Simulation summary

Task: estimate the r2SCAN+rVV10 result for a single Al adatom on the Ta(100) surface.
Answer: nearest Ta neighbor distance in the transition-state geometry of the most favorable hop 2.62 angstrom, saddle-point height over the outermost atom of the clean surface, lowest-energy hopping path 1.80 angstrom, Bader charge at the saddle point for the most favorable hop 0.21 e and abs(m_s) of the adatom from Hirshfeld partitioning, saddle point of the lowest-barrier hop 0.00 μB